Simulation summary

* hafnium cobalt carbide HfCoC<sub>2</sub> (#129): GGA-PBEsol E<sub>f</sub> -0.42 eV atom⁻¹
* Sr4Au3Sb (I4/mmm), -1% biaxial strain in the (001) plane: GGA-PBEsol cell volume per atom 27.6 Å3/atom
* double perovskite Cs<sub>2</sub>KInF<sub>6</sub>: GGA-PBEsol Voigt–Reuss–Hill shear modulus 16.37 GPa, aggregate Young's modulus Y (VRH) 42.47 GPa, elastic stiffness constant C<sub>11</sub> 71.49 GPa, elastic stiffness constant C<sub>12</sub> 16.68 GPa, elastic stiffness constant C<sub>44</sub> 11.44 GPa
* lithium manganese oxide Li<sub>14</sub>Mn<sub>2</sub>O<sub>9</sub> (#147): r²SCAN magnetization M 0.40 Bohr magnetons per atom
* La<sub>3</sub>Hg<sub>3</sub>Bi<sub>4</sub> intermetallic (#220): MACE-MPA-0 (machine-learned potential) bulk modulus B<sub>0</sub> 49 GPa
* alpha-CdP<sub>2</sub>, at 1 gigapascals: vdW-DF-cx hole effective mass m<sub>h</sub>* harmonically averaged over directions 0.527 mₑ
* tantalum titanium tungsten carbide Ta<sub>3</sub>TiW<sub>2</sub>C<sub>3</sub> (#156): HSE06 cell volume per atom 13.1 Å3/atom
* Pb3HgSnS5 (R3m): r²SCAN E<sub>f</sub> -0.48 eV atom⁻¹